Computed values

At the hybrid DFT (HSE06) level, ClPrS [P4/nmm] ([110]–[001] shear strain: +2.4%) shows a max. atomic spin moment ms of 1.906 Bohr magnetons.

At the hybrid DFT (HSE06) level, ordered Cd0.5Zn0.5Te [P-4m2] ([110] axis strained uniaxially by +3%) shows a threshold energy for strong absorption (10 per micrometer) of 2.969 eV, a spectral reflectance at 589 nm of 24.75 %, a n at 589 nm of 2.971, a k (589 nm) of 0.153, a n at 193 nm of 1.981 and a k (193 nm) of 1.925.